First-principles data

| crystal | symmetry | theory | result |
|---|---|---|---|
| BaIn2GaSn | Imm2, #44 | r2SCAN | electrons per atom (filled shells, Ga 4s) 1.4; band centre from the Fermi level (filled shells, Ga 4s) -5.71 eV; electrons per atom (filled shells, Ga 4p) 2.1; band centre from the Fermi level (filled shells, Ga 4p) -3.00 eV; electrons per atom (filled shells, Sn 5s) 1.3; band centre from the Fermi level (filled shells, Sn 5s) -7.74 eV |
| ScRh4CuAl2 | P4/mmm, #123 | r2SCAN | elastic constant (C11) 322 GPa; elastic constant (C12) 121 GPa; elastic constant (C13) 140 GPa; elastic constant (C33) 306 GPa; elastic constant (C44) 98.1 GPa; elastic constant (C66) 78.5 GPa |
| Cs4Th2(P2S6)3 | P-1, #2 | r2SCAN+rVV10 | electron effective mass 6.10 m_e |
| FeVO4·H2O | P-1, #2 | r2SCAN+U | Curie Weiss temperature -49 K |